Simulation summary

compound & symmetry & case & functional & formation enthalpy [eV] \\
\hline
WSTe & P-6m2, No. 187 & neutral Te vacancy (V_Te), 24-atom supercell, referenced to the pure elements & PBE+D3(BJ) & 1.84 \\